DFT results

A slab cut parallel to the (001) plane of CaO (~14 Å thick, outermost Ca replaced by Mg) was studied in GGA-PBEsol, where its ionization potential equals 5.6 eV.